We ran PBEsol on r2SCAN+rVV10 geometries on the 8-formula-unit BaTiO$_{3}$ perovskite supercell with 2 Sr substituted for Ba and 2 Zr for Ti (single SQS, zero stress, space group Cm, pseudocubic a ≤ b ≤ c) (remark: not checked against measurements) and found that its site-averaged aa component of the Ti Born effective charge tensor is 6.12 e, its average Born effective charge of Ti along the b axis is 6.12 e, its avg. Ti Born effective charge (BEC, cc component) is 5.37 e, its site-averaged aa component of the Zr Born effective charge tensor is 6.66 e, its average Born effective charge of Zr along the b axis is 6.66 e and its avg. Zr Born effective charge (BEC, cc component) is 6.26 e. When a TiO$_{2}$/ZrO$_{2}$ superlattice (anatase structure, (100) orientation) (period of 2 and 2 cation planes, zero-stress cell, symmetry P2/c, ideal anatase frame) is calculated with PBEsol on r2SCAN+rVV10 geometries (remark: not checked against measurements), the site-averaged aa component of the Ti Born effective charge tensor is 5.74 e, the average Born effective charge of Ti along the b axis is 5.73 e, the avg. Ti Born effective charge (BEC, cc component) is 5.42 e, the site-averaged aa component of the Zr Born effective charge tensor is 6.32 e, the average Born effective charge of Zr along the b axis is 5.68 e and the avg. Zr Born effective charge (BEC, cc component) is 5.18 e.